DFT results

## Ba2 Pd1 Pt1 (P21/m), (100) surface, 5.7 Å thick film
r2SCAN results
γ_surf: 0.44 J/m2

## Ag1 Co2 Cu4 (R3m), substitutional gold on the cobalt site (site 1 of 2), 25% Au doping
r2SCAN results
D(E) averaged from about 0.4 eV below to about 0.4 eV above EF: 0.456 states/eV per atom
spin polarization P close to the Fermi level: -40.60 %
total spin magnetic moment of the cell: 5.604 μ_B
max. atomic spin moment ms: 1.960 μ_B

## CaTi2WO8 (C2/m)
LDA results
remark: doubtful: it includes the strain energy of another functional's geometry
E_f: -3.10 eV per atom

## Ge2 In1 K1 O6 (C2/c), substitutional sulfur on the oxygen site (site 2 of 3), 1 out of 24
MACE-MPA-0+D3(BJ) (machine-learned potential) results
ΔE_sub: 3.00 eV

## Ru6 Ta5 Zr1 (P2/m)
PET-MAD-S 1.6 (machine-learned potential) results
remark: without LO-TO splitting
maximum zone-center phonon frequency (no LO-TO splitting): 240 1/cm

## ordered Ta0.875Nb0.125C (P2/m), substitutional boron on the carbon site (site 4 of 4), 1 out of 16
PBEsol+DMFT results
long-time d-shell moment in the paramagnet (maximum over sites): 0.032 μ_B
largest instantaneous d-shell magnetic moment: 1.658 μ_B

## La1 N3 Nb1 Zr1 (P21/m)
WC results
D(E) averaged from about 0.4 eV below to about 0.4 eV above EF: 0.343 states/eV per atom

## Al4 Ga1 Zn3 (R-3m)
HSE06 results
bulk modulus B0: 76 GPa

## Ag7 Au1 Cu1 (Cm)
optB86b-vdW results
D(E) averaged from about 0.4 eV below to about 0.4 eV above EF: 0.266 states/eV per atom

## ordered Sn0.5Ge0.5Bi2Te4, substitutional lead on the bismuth site (site 2 of 2) in a sheet, 1 out of 8
PBEsol results
remark: doubtful
workfunction: 5.15 eV

## HfTiTa2Ge2 (I4mm), (100) surface, 3.8 Å film
HSE06 results
D(E) averaged from about 0.2 eV below to about 0.2 eV above EF: 0.890 states/eV per atom

## Na2 O6 Si1 Te1 (R3)
PBEsol results
calculated width of the largest electronic gap close to EF: 3.243 eV
calculated electronic gap between occupied and empty levels: 3.243 eV